First-principles data

Formula & System & Theory & Ionisation energy (vertical) [eV] & Adiabatic ionisation energy [eV] \\
\hline
gaseous iPrCpH & name: 1-isopropylcyclopentadiene & PBE0-D3(BJ)//ωB97X-D3(BJ) & 7.88 & 7.64 \\